Co3Ni3Cu [R3m], Pd substituting for Co (next to 9 Co and 3 Ni), 16.7% Pd
functional: PBEsol
unit-cell parameter a: 2.490 angstrom
cell length c: 42.61 angstrom
avg. dopant–NN distance (12 neighbors): 2.560 angstrom
ΔV/V (per-atom volumes): 3.574 %

Yb5Ag3 [Fmmm], substitutional hafnium on the ytterbium site (9-fold site), 1 out of 20
functional: PBEsol
unit-cell parameter a: 10.84 angstrom
unit-cell edge length b: 10.83 angstrom
cell length c: 13.99 angstrom
avg. dopant–NN distance (9 neighbors): 3.185 angstrom
ΔV/V (per-atom volumes): -1.837 %

Li2ZnSnS4 [Pc], Cd substituting for Li (site 1 of 2), 1 in 8
functional: r2SCAN
unit-cell parameter a: 6.435 angstrom
unit-cell edge length b: 6.795 angstrom
cell length c: 10.28 angstrom
avg. dopant–NN distance (4 neighbors): 2.543 angstrom
ΔV/V (per-atom volumes): 2.107 %

Ra2TeH2, slab cut parallel to the (101) plane, ≈8-Å-thick layer, indices in the ordered crystal's lattice basis
functional: PBEsol
unit-cell parameter a: 4.447 angstrom
unit-cell edge length b: 14.84 angstrom
thickness d from the bottommost to the topmost atom: 6.873 angstrom

BaSrHfS4 [I4mm]
functional: HSE06
unit-cell parameter a: 4.909 angstrom
cell length c: 15.40 angstrom
mass density: 4.759 g/cm3
mean nearest-neighbour distance: 2.628 angstrom
average distance between Hf and its 6 nearest neighbours: 2.482 angstrom

Pd8SbP2 [C2/m]
functional: r2SCAN
unit-cell parameter a: 7.371 angstrom
unit-cell edge length b: 10.82 angstrom
cell length c: 4.388 angstrom
mass density: 10.16 g/cm3
mean nearest-neighbour distance: 2.410 angstrom
conventional unit-cell parameter β: 104.8 degrees

YRhPdIn [F-43m]
functional: r2SCAN
unit-cell parameter a: 6.680 angstrom

potassium manganese chloride [P4/mbm]
functional: r2SCAN
remark: not the ground state
unit-cell parameter a: 6.955 angstrom
cell length c: 5.117 angstrom
mass density: 2.688 g/cm3
mean nearest-neighbour distance: 2.662 angstrom
average distance between K and its 8 nearest neighbours: 3.340 angstrom
experimental value: KMnCl3 (tetragonal perovskite): density = 2.67 g/cm³ (flotation in toluene)

CaPdPtGe2 [Cmme], Si substituting for Ge (5-fold site), 1 in 12
functional: r2SCAN
unit-cell parameter a: 6.096 angstrom
unit-cell edge length b: 6.114 angstrom
cell length c: 10.02 angstrom
avg. dopant–NN distance (5 neighbors): 2.417 angstrom
ΔV/V (per-atom volumes): -0.620 %

Sr3MgIn2, slab cut parallel to the (110) plane, ~9 Å thick
functional: PBEsol
unit-cell parameter a: 5.742 angstrom
unit-cell edge length b: 12.03 angstrom
mean nearest-neighbour distance: 3.427 angstrom
thickness d from the bottommost to the topmost atom: 5.807 angstrom

BaCaCuBiO5 [P4mm]
functional: r2SCAN
unit-cell parameter a: 4.003 angstrom
cell length c: 8.588 angstrom

BiIn3Se6 [P2_1/m]
functional: r2SCAN
unit-cell parameter a: 11.28 angstrom
unit-cell edge length b: 4.059 angstrom
cell length c: 13.35 angstrom
mass density: 6.076 g/cm3
mean nearest-neighbour distance: 2.658 angstrom
conventional unit-cell parameter β: 113.3 degrees